Simulation summary

r²SCAN ΔSCF on r²SCAN+rVV10 geometries run on HfO2(-111) (monoclinic, hydroxylated, 2.3 terminal OH nm⁻² + 2.3 bridging OH nm⁻²), N atom (bonded to 2 C and Si; accepting an H bond from O) of intact adsorbed SiH3(NiPr2), surface coverage 0.76 nm⁻² (remark: not checked against measurements) finished: shift in N 1s binding energy from that of N bonded to 2 C and Si in SiH3(NiPr2) vapor = -0.67 eV, initial-state part of the N 1s shift (relative to N bonded to 2 C and Si in gaseous SiH3(NiPr2)) = 0.54 eV, final-state (screening) part of the N 1s shift (relative to N bonded to 2 C and Si in gaseous SiH3(NiPr2)) = -1.21 eV
PBEsol ΔSCF on r²SCAN+rVV10 geometries run on hydroxylated α-cristobalite SiO2(101) (single silanols, 4.9 OH/nm²), N atom (in NH2; bonded to 2 H, and to O of the surface; accepting an H bond from O, donating an H bond to O) of reacted NH (turned into NH2 (with H from the slab, on O)), surface coverage 0.61 nm⁻² (remark: not checked against measurements; other products may be lower) finished: XPS chemical shift of N 1s vs. N bonded to 3 H in NH3(g) = 1.28 eV